Simulation summary

Calculations on YPt2 (space group Fd-3m) with DFT-PBE yield a density of states within about 0.2 eV of the Fermi level of 0.581 states/eV per atom. With EAM (force field), we obtain for CoAg2 (space group P-3m1) (remark: not the ground state) a shear modulus (Hill average) of 46.86 GPa, a Young's modulus (Hill average) of 125.7 GPa, an elastic constant C11 of 210.3 GPa, an elastic constant C12 of 100.6 GPa, an elastic constant C13 of 87.22 GPa and an elastic constant C33 of 221.5 GPa.